Formula & Space group & Case & Theory & Remark & Result \\
\hline
isolated neutral Sb–Tl atom pair & - & lowest electronic state found, classical scattering by the repulsive part of the potential, by centre-of-mass energy & scalar-relativistic Hartree-Fock & not checked against measurements & MTCS at 100 eV 5.96 Å²; MTCS at 300 eV 3.95 Å²; MTCS at 1000 eV 2.31 Å²; MTCS at 3000 eV 1.29 Å² \\
a-In–Ga–Zn–O with cation ratio In:Ga:Zn = 1:4:1 & - & Ga atom (neighbours O at 1.86, 1.87 and 1.88 Å; H at 1.62 Å; nearest metal Ga at 3.01 Å; 1.62 Å from the defect) at an O vacancy holding one H (charge -1; as H on metal; the missing O was bonded to 3 Ga; nearest metals Ga at 1.8 Å, Ga at 2.2 Å, Ga at 2.4 Å, Ga at 2.8 Å and Zn at 3.2 Å) & HSE06 on r2SCAN geometries & such values missed their lab check; a learned potential made the glass; it may ionize in a larger cell; metals trap two of the electrons, and in HSE06 such forms are almost never as stable as charge +1 & ⁷¹Ga quadrupolar coupling constant C_Q 18.3 MHz; EFG tensor asymmetry 0.63 \\
zinc-blende SiGe & F-43m & interstitial H, an ordered alloy, charge +1, C3v symmetry & PBEsol at r2SCAN's lattice & - & d(H–Si) at the defect (64-atom host supercell, 1 k-point) 1.576 angstrom \\
first transition state in the aqueous cleavage of the Si-C bond of Si(CH2SiH3)F2-CH2SiH3 (a cluster model of SiC or SiCO) by acid hydrolysis with H3O⁺ & - & 3 further explicit waters, etchant at 1 mol/L, direct path with no adduct; at this point: H transfer & ωB97M-V/SMD//B3LYP-D4 & - & bond order (Wiberg) of the Si–C linkage to the departing fragment 0.61; IAO charge on the central Si atom 1.92 e; charge of the departing C atom in the intrinsic atomic orbital basis -1.10 e \\